First-principles data

[LAK on r²SCAN geometries] low-density a-InGaZnO4 model with ρ = 5.24 g·cm⁻³, Ga atom (neighbours O at 1.88, 1.89, 1.90 and 2.04 Å; nearest metal Zn at 3.01 Å; 1.94 Å from the defect) at an O vacancy (charge +1; the missing O was bonded to 1 In, 2 Ga and 1 Zn; nearest metals Ga at 1.8 Å, Ga at 1.9 Å, In at 2.7 Å, Zn at 2.9 Å and Zn at 3.7 Å) (remark: not checked against measurements; a learned potential made the glass; the isotropic part lacks core polarization; this form is never the stable one in HSE06): isotropic ⁶⁹Ga hyperfine coupling = 172 MHz, principal ⁶⁹Ga hyperfine value (smallest in size) = 151 MHz, principal ⁶⁹Ga hyperfine value (middle in size) = 154 MHz, principal ⁶⁹Ga hyperfine value (largest in size) = 211 MHz
[LAK on r²SCAN geometries] amorphous Ga2O3, Ga atom (neighbours O at 1.84, 1.86 and 1.91 Å; nearest metal Ga at 3.00 Å; 1.6 Å from the defect) with the most spin in its sphere at an O vacancy (charge +1; the missing O was bonded to 3 Ga; nearest metals Ga at 1.6 Å, Ga at 1.9 Å, Ga at 2.3 Å, Ga at 3.0 Å and Ga at 3.7 Å) (remark: not checked against measurements; a learned potential made the glass; the isotropic part lacks core polarization; this form is never the stable one in HSE06): isotropic ⁶⁹Ga hyperfine coupling = 2092 MHz, principal ⁶⁹Ga hyperfine value (smallest in size) = 2009 MHz, principal ⁶⁹Ga hyperfine value (middle in size) = 2012 MHz, principal ⁶⁹Ga hyperfine value (largest in size) = 2255 MHz